Computed values

With r2SCAN, we obtain for a neutral nitrogen-site vacancy (next to 4 In) in ordered In0.8Ga0.2N in Imm2 (30-atom cell, from the pure elements) a defect formation energy of 1.8 eV.
With HSE06+D3, we obtain for a sheet of MgPSe3 in R-3 (3 layers) a calculated smallest direct gap of 3.058 eV and a hole effective mass (harmonic mean over directions) of 0.542 m0.